DFT results

LDA predicts that NbWCN [P3m1] (at 3 GPa) has a N(E) within ~0.2 eV of E_F of 0.452 states/eV per atom.